Simulation summary

[DFT-PBEsol] MgZn2Te3 (space group Imm2, no. 44): cell length a = 4.361 Å, b-axis lattice constant = 13.14 Å, c = 6.219 Å, crystallographic density Dx = 5.011 g/cm^3, average nearest-neighbour interatomic distance = 2.653 Å
[DFT (r2SCAN)] B4PAsBiSb (space group Pm, no. 6): cell length a = 6.153 Å, b-axis lattice constant = 3.552 Å, c = 11.83 Å, crystallographic density Dx = 6.257 g/cm^3, average nearest-neighbour interatomic distance = 2.084 Å, ∠(a, c) of the conventional cell = 100.0 °